First-principles data

With HSE06, we obtain for Cs5GeO3N2H3 (space group P1) a calculated minimum direct band gap of 3.46 eV.
Calculations on Au3YO6 (space group I4_1/a) with r²SCAN yield a net magnetic moment μ of 0.0 μ_B/atom.
With r2SCAN+rVV10, we obtain for CoTaAs2 (space group Pnma) a net magnetic moment μ of 0.0 μ_B/atom.
With r2SCAN+rVV10, we obtain for AgCu2P2 (space group I4/mmm) a ΔHf of 0.0 eV per atom.